DFT results

When O3-type NaCrS2 in R-3m is calculated with HSE06, the calculated least direct gap is 2.85 eV.

When BiAg₂CsS₃ in #14 is calculated with DD-r2SCANH with spin-orbit coupling, the excess of the least direct gap over the band gap by DD-r2SCANH is 0.09 eV.

We ran r2SCAN on CuGaTeS in I212121 and found that its net moment is 0.00 μB/atom.

When the (102) surface of Fe8Co2Ga in C2/m is calculated with r2SCAN, the surface energy is 2.39 J/m2.

We ran r2SCAN on the (210) surface of ErPt in Pnma and found that its work function is 3.49 eV.

When the (010) Hf₃MgN surface in #63 is calculated with RPBE, the adsorption energy of O by RPBE is -2.144 eV.

We ran r2SCAN on Ga₁₅Cu₃₂Sc₁₆Ge in #229 and found that its volume is 14.4 Å³/atom.

When Ba16BiP7O24N8 in Cm is calculated with r2SCANh, the calculated band gap is 2.83 eV.